Computed values

Calculations on the (10-2) facet of Cu1 O8 V3 (space group P-1, No. 2) (O termination above O, from the bulk band edges) with r2SCAN yield an electron affinity χ of 6.39 eV.

Calculations on tellurium on the mercury site in ordered Hg0.25Cd0.75Te (space group P-4m2, No. 115) (growth conditions giving the lowest defect formation energy) with r²SCAN+rVV10 with HSE06 band edges (remark: further charges may be stable) yield a formation energy (charge +2, Fermi level at VBM) of 0.69 eV, a formation energy (charge +1, Fermi level at VBM) of 0.83 eV, a formation energy (charge 0, Fermi level at VBM) of 1.18 eV, a formation energy (charge -1, Fermi level at VBM) of 2.09 eV and a formation energy (charge -2, Fermi level at VBM) of 2.88 eV.

With r²SCAN with HSE06 band edges, we obtain for O on F's site in Ag2HfF6 (space group P-62m) (site 3f at 0.23 0 0) (remark: further charges may be stable) an acceptor level (0/−) above Ev of 2.21 eV and an acceptor level (0/−) below Ec of 2.36 eV.

With r²SCAN with HSE06 band edges, we obtain for nitrogen at the sulfur position in Ag1 Al1 Cd2 S4 (space group I-42m, No. 121) an acceptor level (0/−) above Ev of 0.90 eV and an acceptor level (0/−) below Ec of 1.57 eV.

With HSE06, we obtain for Ba on Hf's site next to Mg on Hf's site in monoclinic HfO2 (space group P21/c) a binding energy Eb (EF = Ev + Eg/2, positive means attraction) of -0.31 eV and a binding energy Eb (n-type limit, EF = Ec, positive means attraction) of -0.31 eV.

With DD-RSH-CAM, we obtain for tellurium on the mercury site in Be1 Hg1 Te2 (space group I-42d, No. 122) a double acceptor level (−/2−) above Ev of 1.57 eV and a double acceptor level (−/2−) below Ec of 0.56 eV.

Calculations on nitrogen at the sulfur position in Rb2 S1 Sb2 Se3 (space group P1, No. 1) (growth conditions giving the lowest defect formation energy) with r²SCAN+rVV10 with HSE06 band edges yield a formation energy (charge -1, Fermi level at VBM) of 3.72 eV.

Calculations on a dilute Au solute in V2GaC MAX phase with r2SCAN (remark: it replaces Ga; with a chemical potential of -0.66 eV for the replaced atom) yield a solution energy relative to the elemental solute of -0.04 eV.

Calculations on the (010) facet of Co1 O6 Y3 (space group Cmc21, No. 36) (2 O termination above O and 3 Y) with r²SCAN+U yield an outward relaxation of surface O atoms relative to the slab center of -0.24 Å.

Calculations on a hydrogen interstitial defect in Fe1 Pt1 Sn2 Ta2 (space group I-42d, No. 122) (growth conditions giving the lowest defect formation energy) with r²SCAN with HSE06 band edges yield a formation energy (charge +1, Fermi level at VBM) of 0.39 eV and a formation energy (charge -1, Fermi level at VBM) of 2.70 eV.

Calculations on the (10-11) facet of Pb1 S2 Ta1 (space group P63/mmc, No. 194) (a half-occupied layer of Pb termination above S) with r2SCAN yield a scalar surface stress ½ Tr f (positive if tensile) of 0.3 N/m.

Calculations on S8 Sb3 Ti1 (space group R-3m, No. 166) with r²SCAN+rVV10 yield an E_exf of 16.9 meV/Å^2, an energy cost per atom of exfoliating a layer of 65 meV atom⁻¹, a Fermi-level DOS of the isolated layer of 0.25 per eV per atom, a work function of the layer of 5.76 eV and a layer thickness between outermost atomic planes of 3.10 Å.

With r2SCAN, we obtain for the (102) facet of Ag1 Cu1 Zn2 (space group P4/mmm, No. 123) (Zn termination above CuAg) a vacuum work function of 4.72 eV.

Calculations on silicon at the gallium position in ordered GaAs0.75P0.25 (space group P-43m, No. 215) (growth conditions giving the lowest defect formation energy) with r²SCAN with HSE06 band edges yield a defect formation energy at mid-gap of 0.41 eV.

With r²SCAN+U, we obtain for a random alloy of Ni0.625Zn0.375TiO3 (space group R-3, No. 148) a formation energy per atom of -2.55 eV atom⁻¹.

Calculations on the (010) facet of B2 Rh1 Ru2 Y1 (space group Cmmm, No. 65) (B termination above 2 Ru) with r2SCAN yield a vacuum work function of 5.40 eV.

Calculations on a neutral vacant cobalt site in Co1 Zr2 (space group I4/mcm, No. 140) (in the cobalt-rich limit) with r2SCAN yield a formation enthalpy of 1.75 eV.

With r²SCAN+U, we obtain for the (110) facet of La2 Ni1 O4 (space group Cmce, No. 64) (a half-occupied layer of Ni termination above La, from the bulk band edges) a valence band maximum below the vacuum level of 3.20 eV.

Calculations on the (100) facet of orthorhombic inverse perovskite Ca3GeO (space group Pnma, No. 62) (Ca termination above CaGeO) with r2SCAN (remark: The ionisation energy lies outside the usual range, so it may be wrong) yield a specific surface energy of 0.85 J/m².

With r²SCAN+rVV10, we obtain for Ge2 Te3 (space group R-3m, No. 166) a computed energy gap including spin-orbit interaction of 0.00 eV.

With HSE06, we obtain for the (110) facet of defect chalcopyrite CdGa2Te4 (a half-occupied layer of CdGa termination above Te, from the bulk band edges) an electron affinity χ of 3.63 eV.

With r²SCAN+rVV10 with HSE06 band edges, we obtain for a vacant sulfur site in Ba1 S4 Sn1 Zn1 (space group Fdd2, No. 43) (16b position, fractional coordinates 0.13, 0.46, 0.88, optimal growth conditions for forming the defect) (remark: further charges may be stable) a formation energy (charge +2, Fermi level at VBM) of -0.75 eV, a formation energy (charge +1, Fermi level at VBM) of 0.15 eV and a formation energy (charge 0, Fermi level at VBM) of 1.08 eV.

With HSE06, we obtain for a random alloy of Ca2Ge0.125Si0.875O4 (space group Pnma, No. 62) a computed band gap Eg of 5.84 eV.

Calculations on the (11-20) facet of 3R-AgInO2 (AgInO2 termination above AgInO2, from the bulk band edges) with r2SCAN yield an electron affinity χ of 4.42 eV.

With HSE06, we obtain for the (10-11) facet of La2 Mg1 O6 Ru1 (space group R-3, No. 148) (a half-occupied layer of Ru termination above O, from the bulk band edges) an electron affinity χ of 2.54 eV.

With r2SCAN, we obtain for the (11-20) facet of F6 Mg1 Sn1 (space group R-3, No. 148) (a half-occupied layer of F termination above a half-occupied layer of F and F) an outward relaxation of surface F atoms relative to the slab center of 0.16 Å.

Calculations on the (10-1) facet of As2 Nb1 (space group C2/m, No. 12) (As termination above As and Nb) with r2SCAN yield a vacuum work function of 5.09 eV.

With r2SCAN, we obtain for the (101) facet of Lu1 Zn2 (space group Imma, No. 74) (2 Zn termination above Lu) a vacuum work function of 4.61 eV.

Calculations on Mg on Cu's site in CuZn3InS5 (space group P1) (site 1a at 0.5 0.87 0.4, in the growth that favours it most) with r²SCAN with HSE06 band edges (remark: further charges may be stable) yield a defect formation energy at mid-gap of 0.14 eV.

Calculations on the (001) facet of ordered BeTe0.75Se0.25 (space group P-4m2, No. 115) (a half-occupied layer of Be termination above Te, Be, Te, Be and Se and, on the other side, a half-occupied layer of Be termination above Te, Be and Se) with r2SCAN yield an average surface energy of the two slab faces of 0.82 J/m², a lowest empty surface level below the bottom of the conduction band of 0.46 eV and an average isotropic surface stress (positive = tensile) of -0.8 N/m.

With r2SCAN, we obtain for a random alloy of W0.75Fe0.25 (space group Im-3m, No. 229) a mean separation between nearest-neighbor tungsten atoms of 2.70 Å, an average W–Fe bond length of 2.68 Å and a mean separation between nearest-neighbor iron atoms of 2.64 Å.

Calculations on interstitial cadmium in Be1 Cd3 Te4 (space group P-43m, No. 215) with r²SCAN+rVV10 with HSE06 band edges yield a double donor level (2+/+) above Ev of 0.97 eV, a double donor level (2+/+) below Ec of 1.12 eV, a donor level (+/0) above Ev of 1.03 eV and a donor level (+/0) below Ec of 1.06 eV.